Simulation summary

r2SCAN + Landauer transport gives S at the Σ7 (0001) twist grain boundary in hcp Ru (substituting for Ru, 0.75 solute atoms per nm²) (remark: this method missed its lab check on pure metals' clean boundaries; may not be converged) a solute contribution to the specific grain boundary resistance of 0.004 fΩ m², an areal resistance of 0.631 fΩ m², a mean electron reflection probability of 51.6 % and an area-normalized Landauer conductance of 0.8165 ×10¹⁵ S/m². LAK + Landauer transport predicts that Ni substituting for Al at the Σ3 (112)[1-10] symmetric tilt grain boundary of L1₂ Al₃Sc (solute concentration per unit boundary area: 1.22 nm⁻²) (remark: the same calculation in r2SCAN missed its lab check on pure metals' clean boundaries; may not be converged) has a solute contribution to the specific grain boundary resistance of 0.32 fΩ m², an areal resistance of 2.10 fΩ m², a mean electron reflection probability of 54.0 % and an area-normalized Landauer conductance of 0.2577 ×10¹⁵ S/m². PBEsol + Landauer transport gives the Mn-doped Σ11(113)[1-10] symmetric tilt grain boundary in bcc Mo (substitutional at Mo site, 3.04 solute atoms/nm²) (remark: the same calculation in r2SCAN missed its lab check on pure metals' clean boundaries; the functionals differ widely on the added resistance; what a magnetic solute adds depends strongly on the functional; the functionals differ on the solute's moment; may not be converged; its magnetic state is unsure) a solute contribution to the specific grain boundary resistance of 0.052 fΩ m², an areal resistance of 0.869 fΩ m², a mean electron reflection probability of 52.2 % and an area-normalized Landauer conductance of 0.6011 ×10¹⁵ S/m². PBEsol+SOC + Landauer transport gives Zn at the Σ3(111)[1-10] coherent twin boundary in fcc Ir (substitutional at Ir site, 1.3 solute atoms/nm²) (remark: the same calculation in r2SCAN missed its lab check on pure metals' clean boundaries; may not be converged) a solute contribution to the specific grain boundary resistance of 0.105 fΩ m², an areal resistance of 0.243 fΩ m², a mean electron reflection probability of 30.6 % and an area-normalized Landauer conductance of 1.259 ×10¹⁵ S/m².